Ga-site Al with added H close to the a-HfO2/a-InGa3Zn2O8 interface, 3.0 Å into the a-InGa3Zn2O8 from interface 1 by r2SCAN (remark: one site in one model; not checked against measurements) => E_bind (> 0 if bound) relative to interstitial H 4.9 Å into amorphous InGa3Zn2O8, EF at VBM (a-InGa3Zn2O8) 0.10 eV, binding energy of H relative to interstitial H at 4.9 Å into the amorphous InGa3Zn2O8, positive for bound, EF at the a-InGa3Zn2O8 midgap 0.10 eV, hydrogen binding energy with respect to interstitial H 4.9 Å into amorphous InGa3Zn2O8 (positive = bound), Fermi level at the conduction-band minimum of amorphous InGa3Zn2O8 0.10 eV